Simulation summary

When an antiparallel bilayer of GaSe-type GaTe with its upper layer shifted 5/12 of the cell's long diagonal from AbbA AccA stacking (sites lettered from the bottom, anions in capitals, AbbA BaaB is at 1/3) is calculated with r2SCAN+rVV10 (remark: not checked against measurements), the relative energy with respect to AbbA BaaB stacking is 9.86 meV per unit cell and the perpendicular distance between facing atomic planes of neighbouring layers is 3.639 Å.

We ran r2SCAN+rVV10 on an antiparallel bilayer of GaSe-type AlTe with its upper layer shifted 5/6 of the cell's long diagonal from AbbA AccA stacking (sites lettered from the bottom, anions in capitals, AbbA BaaB is at 1/3) (remark: not checked against measurements) and found that its relative energy with respect to AbbA BaaB stacking is 48.01 meV per unit cell and its perpendicular distance between facing atomic planes of neighbouring layers is 4.044 Å.

When an AP-stacked bilayer of GaSe-structured AlSe with the AbbA CbbC stacking sequence (sites lettered from the bottom, anions in capitals) is calculated with rev-vdW-DF2 (remark: not checked against measurements; sensitive to the choice of valence shells), the relative energy with respect to AbbA BaaB stacking is -0.20 meV per unit cell and the perpendicular distance between facing atomic planes of neighbouring layers is 3.257 Å.

When a bilayer of GaSe-type GaInSe2 (Se-Ga-In-Se from the bottom) on GaSe-type GaInSe2 (Se-In-Ga-Se from the bottom) in AbbA AccA stacking (sites lettered from the bottom, anions in capitals) is calculated with rev-vdW-DF2 (remark: not checked against measurements; sensitive to the choice of valence shells), the relative energy with respect to AbbA BaaB stacking is 75.81 meV per unit cell and the perpendicular distance between facing atomic planes of neighbouring layers is 3.863 Å.

We ran r2SCAN+rVV10 on a bilayer of GaSe-type Ga2SSe (Se-Ga-Ga-S from the bottom) on GaSe-type Ga2SSe (S-Ga-Ga-Se from the bottom) with its upper layer shifted 5/6 of the cell's long diagonal from AbbA AccA stacking (sites lettered from the bottom, anions in capitals, AbbA BaaB is at 1/3) (remark: not checked against measurements) and found that its relative energy with respect to AbbA BaaB stacking is 39.51 meV per unit cell and its perpendicular distance between facing atomic planes of neighbouring layers is 3.689 Å.